First-principles data

compound	symmetry	theory	remark	enthalpy of formation [eV per atom]
monoclinic BaNi2As2	No. 12	AM05	doubtful: it includes the strain energy of another functional's geometry	-0.65
orthorhombic CuTaS3	No. 38	GGA-PBEsol	-	-0.51
rhombohedral Sr2ScRuO6	No. 148	AM05	doubtful: it includes the strain energy of another functional's geometry	-2.57
Sc2AlN3	P-3m1	PET-OMat-S (machine-learned potential)	-	-1.67
rhombohedral ordered NiGe0.25Si0.75	No. 146	GGA-PBE	-	-0.33
WMo	R-3m	PET-OMat-S (machine-learned potential)	-	0.39
trigonal MgCd2GeO4	No. 156	GGA-PBE	-	-1.32
Sc5Ru3	P63/mcm	GGA-PBE	-	-0.43
tetragonal HfPdNi2Ge2	No. 99	GGA-PBEsol	-	-0.51
trigonal Sr3P2As4I4	No. 156	GGA-PBE	-	-0.38
cubic WP	No. 225	GGA-PBEsol	-	0.34
tetragonal KAg2PS4	No. 121	GGA-PBE	-	-0.48
cubic BeY3PS4	No. 215	GGA-PBE	-	-1.58
orthorhombic WAl3N2	No. 44	PET-MAD-S 1.6 (machine-learned potential)	doubtful: it relaxed to a cell whose proportions differ from the given one's by over 8%	-0.31
trigonal ZrVS2Se2	No. 164	GGA-PBEsol	doubtful: it includes the strain energy of another functional's geometry	-1.03
rhombohedral Mn6NiGe4	No. 166	GGA-PBE	-	-0.02